Simulation summary

Calculations on a cobalt monovacancy in skutterudite Co2Ge3S3 (site 18f at 0.0 0.5 0.76, in the growth that favours it most) with r2SCAN with HSE06 band edges (remark: further charges may be stable) yield a formation energy with Fermi level at valence band top (charge +1) of 2.61 eV, a formation energy with Fermi level at valence band top (charge 0) of 2.34 eV and a formation energy with Fermi level at valence band top (charge -1) of 2.63 eV. With r2SCAN+rVV10 with HSE06 band edges, we obtain for interstitial nickel in O1-nickel(IV) oxide (in equilibrium with the phases into which the crystal would decompose) a formation energy with Fermi level at valence band top (charge +4) of -3.34 eV, a formation energy with Fermi level at valence band top (charge +3) of -2.76 eV and a formation energy with Fermi level at valence band top (charge +2) of -2.55 eV. With r²SCAN, we obtain for an Y10RhAl3(0001) slab in P6_3/mmc, hexagonal (top layer Y, then 3 Y) a work function of 3.12 eV. Calculations on the (010) surface of Tb2CuGe4O12 in P-1 (ending in O over Ge, O and O) with r²SCAN (remark: 4f levels left out) yield a calculated gap at face of 2.04 eV.